* orthorhombic Ge2N2O (space group Cmc21, orthorhombic), -3.6% isotropic strain within the (100) plane: HSE06@PBE theoretical electronic band gap 4.12 eV